Calculated properties

## OH-terminated m-HfO2(-111) (terminal OH: 2.3 nm⁻², bridging OH: 2.3 nm⁻²), C atom (in C4H12HfN2; bonded to 3 H and N; one of 4 alike) of the adsorbed product of the step O-H* + O-Hf(NMe2)3* → (O)2Hf(NMe2)2* + HNMe2 (earlier: Hf(NMe2)4 binds at O-H and loses NMe2 as HNMe2), coverage 0.76 per nm²
HSE06 ΔSCF on r2SCAN+rVV10 geometries results
remark: not checked against measurements; the product may have lower forms
core-level C 1s binding-energy shift (relative to C bonded to 3 H and N in gaseous Hf(NMe2)4): -0.53 eV

## amorphous Al2O3 with 7.2 OH per nm², C atom (bonded to 3 H and C; one of 3 alike) of intact adsorbed tBuCOOH, coverage 0.90 per nm²
PBEsol ΔSCF on r2SCAN+rVV10 geometries results
remark: not checked against measurements; one small patch, and a learned potential made the glass; the surface is metastable, as it has a lower form
core-level C 1s binding-energy shift (relative to C bonded to 3 H and C in gaseous tBuCOOH): -0.36 eV

## Ru(0001), with a quarter layer of O in hcp hollows (2×2), C atom (in C2H6N; bonded to 3 H and N; C-N 1.47 Å) of the adsorbed product of the step Hf(NMe2)4 → Hf(NMe2)3* + NMe2*, coverage 0.99 per nm²
r2SCAN ΔSCF on r2SCAN+rVV10 geometries results
remark: not checked against measurements; the product may have lower forms
core-level C 1s binding-energy shift (relative to C bonded to 3 H and N in gaseous Hf(NMe2)4, after adding the adsorbate-free surface's work function): -0.53 eV
initial-state part of the C 1s shift (relative to C bonded to 3 H and N in gaseous Hf(NMe2)4, after adding the adsorbate-free surface's work function): 1.65 eV
final-state (screening) part of the C 1s shift (relative to C bonded to 3 H and N in gaseous Hf(NMe2)4, after adding the adsorbate-free surface's work function): -2.18 eV

## α-cristobalite SiO2(101) surface with 4.9 NH2 groups per nm², C atom (in C9H24HfN3; bonded to 2 H, N and C; one of 3 alike) of the adsorbed product of the step N-H* + Hf(NEtMe)4 → N-Hf(NEtMe)3* + HNEtMe, coverage 0.61 per nm²
PBEsol ΔSCF on r2SCAN+rVV10 geometries results
remark: not checked against measurements; one of several forms of this termination; the surface is metastable, as it has a lower form; the product may have lower forms
core-level C 1s binding-energy shift (relative to C bonded to 2 H, N and C in gaseous Hf(NEtMe)4): -0.99 eV

## pristine Mo(110), C atom (in CH3; bonded to 3 H, and to 3 Mo of the surface) of the adsorbed product of the step SiMe3* → SiMe2* + Me* (earlier: SiMe3(NMe2) dissociates at its bond to NMe2), coverage 0.89 per nm²
RPBE ΔSCF on r2SCAN+rVV10 geometries results
remark: not checked against measurements; the product may have lower forms
core-level C 1s binding-energy shift (relative to C bonded to 3 H and Si in gaseous SiMe3(NMe2), after adding the adsorbate-free surface's work function): -0.91 eV